Computed values

Within PBEsol ΔSCF on r2SCAN geometries, a H–C defect pair (H_i–C_O) in alpha-Al2O3 (charge +1, atom: Al with 5 O at 1.83 to 2.01 Å, 1 H at 1.89 Å and 1 C at 2.10 Å, 1.9 Å from the defect) (remark: such values missed their lab check, which had only other elements) is found to have an Al 2p core-level binding energy shift from the defect-free crystal of 0.11 eV.